DFT results

Sc3ZnO in Pm-3m, (100) surface, ending in ScZn over Sc2O and, on the other side, ending in Sc2O over ScZn by r2SCAN => mean surface energy 1.38 J/m², mean tensile surface stress averaged over directions 1.6 N/m
Cd2GeSiP4 in I-4, self-trapped electron by r2SCAN (remark: no self-trapped carrier was found) => trapping energy 0.00 eV